DFT results

compound & space group & theory & result \\
\hline
Al$_{2}$SeO$_{6}$ & No. 136 & HSEsol & theoretical E$_{g}$ 3.93 eV \\
K2AuZn & R3m & rev-vdW-DF2 & ΔE$_{f}$ -0.20 eV per atom \\
Cd$_{3}$CaO$_{4}$ & No. 139 & r²SCAN+rVV10 & net spin moment 0.00 μ_B/atom \\
Nb$_{5}$Ge$_{3}$(111) slab & No. 140 & r²SCAN & vacuum work function 4.18 eV \\